Computed values

compound & symmetry & case & functional & remark & result \\
\hline
LaPd4Se2 & P42/mnm & Te substituting for Se, 1 in 8 & DFT-r2SCAN & - & substitution energy 0.11 eV \\
TaSiTe & P4/nmm & sheet, 1 layer & DFT (LDA) & - & workfunction 4.46 eV \\
modified spinel Mg2SiO4 & - & Bi_Si center, site fraction 1/4 & DFT-HSE06 & - & substitution energy 7.74 eV \\
Cu2SiTe3 & Imm2 & (100) slab, 8.4 Å slab & DFT-PBEsol & - & surface formation energy 0.33 J m⁻² \\
HfZrSn & Pnma & - & DFT-HSE06 & - & mean density of states in a window of roughly ±0.4 eV centred on E_F 0.617 states/eV per atom \\
WAl12 & Im-3 & Sr substituting for W, 1 in 4 & r²SCAN+SOC & - & substitution energy 4.80 eV \\
Ta3WMo2 & P4/mmm & (101) slab, 9.1 Å slab & DFT-r2SCAN & - & average nearest-neighbor distance ⟨d_NN⟩ 2.690 Å; geometric slab thickness excluding atomic radii 7.771 Å; shortest interatomic distance d_min 2.646 Å \\
Nb10LiGa7 & Cm & dopants on mutually distant sites & DFT-r2SCAN & doubtful: the cells may differ in a second way, such as a distortion that only some of them made, so their differences needn't come from the stated change & binding energy E_b of the defect pair (negative for attraction) -1.051 eV \\